First-principles data

formula; case; functional; remark; in-plane strain imposed via the basal lattice parameter (positive = tensile) [%]; in-plane misfit strain from the c lattice constant (tensile positive) [%]
rutile cell of 8 TiO2 formula units with 2 Ti replaced with Y and 1 O atom removed; film orientation: (110), in-plane lattice: clamped to IrO2, space group: P1, configuration: lowest in energy found; LDA; "not checked against measurements; the rutile cell may be better seen as another phase, as it has trigonal-prismatic sites; the rutile cell is partly reconstructed; for one orientation of the dopants; the film keeps a shear from its dopants' order"; -5.45; 1.28
rutile cell of 8 TiO2 formula units with 2 Ti replaced with Al and 1 O atom removed; film orientation: (110), in-plane lattice: clamped to SnO2, space group: P1, configuration: lowest in energy found; r2SCAN+rVV10; "not checked against measurements; the film keeps a shear from its dopants' order"; 4.71; 8.37